Crystal & Space group & Theory & Remark & Formation energy referenced to the Pm phases of SnPbGe2Se4 and SnPbGe2S4 [meV/atom] \\
\hline
monoclinic Sn2Pb2Ge4SeS7 & Cm & optB86b-vdW & doubtful: it includes the strain energy of another functional's geometry & 7.603 \\